When Cd2In3GaO8 in R-3m, no. 166 is calculated with PET-OMAD-S (machine-learned potential), the elastic constant C44 is 38.66 GPa, the Poisson's ratio (Hill average) is 0.374, the longitudinal speed of sound in a polycrystal is 5.325 km/s, the transverse speed of sound in a polycrystal is 2.388 km/s and the elastic Debye temperature is 338.7 K.
When Zn2SnS2Se in P3m1, no. 156 is calculated with r2SCAN meta-GGA (remark: doubtful: the cell is unstable against strain in DFT), the elastic constant C44 is 3.17 GPa and the Poisson's ratio (Hill average) is 0.298.
When YGaN2 in P3m1 is calculated with PET-OMat-S (machine-learned potential), the elastic constant C44 is 29.96 GPa, the Poisson's ratio (Hill average) is 0.371, the longitudinal speed of sound in a polycrystal is 5.680 km/s, the transverse speed of sound in a polycrystal is 2.573 km/s and the elastic Debye temperature is 349.0 K.
We ran DFT (PBEsol) on Ga3Al5As4Bi4 in R3m, no. 160 and found that its elastic constant C44 is 24.52 GPa, its Poisson's ratio (Hill average) is 0.269, its longitudinal speed of sound in a polycrystal is 4.021 km/s, its transverse speed of sound in a polycrystal is 2.260 km/s and its elastic Debye temperature is 249.1 K.